Calculated properties

With AM05, we obtain for CdMgSe₂ (I4̄2d) a ΔE_f of -0.88 eV atom⁻¹.

With PET-OMat-S (machine-learned potential), we obtain for CsH₂NaPd (R3m) a ΔE_f of -0.17 eV atom⁻¹.